DFT results

1. AgBr [F-43m]: PW91 calculated band gap 1.10 eV; vs experimental value: AgBr (Fm-3m): band gap = 2.81 eV (approximate)
2. O4ScTa [Pc]: PBEsol volume 10.7 Å³/atom
3. ordered Hf0.5Zr0.5O2 [Pmmn]: PBE lattice constant a 3.605 Å, lattice constant b 3.606 Å, lattice constant c 10.51 Å
4. Cu3RhCo2Al6 [Cmmm]: PBEsol density 6.380 g/cm³, mean distance to the nearest neighbour 2.510 Å, lattice constant a 5.825 Å, lattice constant b 17.58 Å, lattice constant c 2.915 Å, mean distance from Cu to its 8 nearest neighbours 2.529 Å